Computed values

trigonal Ge1 Mo1 Si1 Ti1 in P3m1, 3/3 superlattice by r2SCAN => density ρ 6.589 g/cm^3, avg. NN distance rNN 2.591 Å, lattice parameter a 3.012 Å, unit cell dimension c 23.53 Å, average distance d_avg from Ge to the 12 nearest atoms 2.835 Å, average distance d_avg from Si to the 12 nearest atoms 2.798 Å
NiPtPd2Si4 in Pm, 1 + 1 superlattice by PBE => density ρ 8.312 g/cm^3, avg. NN distance rNN 2.396 Å, lattice parameter a 5.521 Å, length of lattice vector b 3.496 Å, unit cell dimension c 5.993 Å, interaxial angle β in the conventional cell 90.27 degrees
Mg2AuAgZnCd in P3m1, 2 + 2 superlattice by PBE => density ρ 7.798 g/cm^3, avg. NN distance rNN 2.791 Å, lattice parameter a 4.672 Å, unit cell dimension c 11.97 Å, average distance d_avg from Zn to the 11 nearest atoms 2.926 Å, average distance d_avg from Cd to the 11 nearest atoms 3.008 Å
hexagonal Co3 Mo1 Ni3 W1 in P-6m2, 1/1 superlattice by PBE => density ρ 11.22 g/cm^3, avg. NN distance rNN 2.515 Å, lattice parameter a 5.101 Å, unit cell dimension c 4.153 Å, average distance d_avg from Co to the 12 nearest atoms 2.546 Å, average distance d_avg from Ni to the 12 nearest atoms 2.545 Å
orthorhombic ordered Cs0.5Rb0.5CuS2 in Amm2, 1/1 superlattice by r2SCAN => density ρ 2.910 g/cm^3, avg. NN distance rNN 2.510 Å, lattice parameter a 6.641 Å, length of lattice vector b 6.028 Å, unit cell dimension c 13.51 Å, average distance d_avg from Cs to the 8 nearest atoms 3.584 Å
cubic Hg2 Na1 Sr1 in Fm-3m by r2SCAN => density ρ 7.495 g/cm^3, avg. NN distance rNN 3.327 Å, lattice parameter a 7.683 Å, average distance d_avg from Hg to the 8 nearest atoms 3.327 Å
CrMoN2 in P3m1, 4 + 4 superlattice by LDA => density ρ 8.375 g/cm^3, avg. NN distance rNN 2.060 Å, lattice parameter a 2.744 Å, unit cell dimension c 21.40 Å, average distance d_avg from Mo to the 6 nearest atoms 2.133 Å, average distance d_avg from Cr to the 6 nearest atoms 2.017 Å